| Compound | Symmetry | System | Theory | Total magnetic moment per atom [Bohr magnetons per atom] | observed |
|---|---|---|---|---|---|
| chromous oxide | P42/mmc, no. 131 | (001) biaxial strain, ε = +1.6% | PBEsol0 | 0.00 | - |
| GaCo | Pm-3m, no. 221 | at the lattice parameters of CoFe | LDA | 0.00 | - |
| Ti4Cr3CaO12 | Im-3, no. 204 | - | r²SCAN | 0.60 | - |
| hexagonal iron monogermanide | P6/mmm, no. 191 | FM ordering | GGA-PBEsol | 0.67 | FeGe (B20, P213): saturation moment per atom 0.5 μB (bulk, field-saturated helimagnet) |
| Nb4Mn2K2O13 | C2/m, no. 12 | - | PBE+U | 0.00 | - |
| VWSeTe3 | P3m1, no. 156 | - | r²SCAN | 0.16 | - |
| VTiI6 | P-31m, no. 162 | -0.5% [0001] uniaxial strain | GGA-PBE | 0.30 | - |
| MoVSe4 | Pc | on the lattice of ZrVSe4 | GGA-PBE | 0.39 | - |
| PdCo6 | C2/m, no. 12 | - | GGA-PBE | 1.48 | - |
| CuCoFe2 | P2/m, no. 10 | (001) biaxial strain, ε = +2.4% | GGA-PBE | 1.72 | - |
| tetragonal CoBa2Si2O7 | - | FM ordering | GGA-PBE | 0.25 | - |
| NiMo2RbO7 | P2/c, no. 13 | - | PBE+U | 0.27 | - |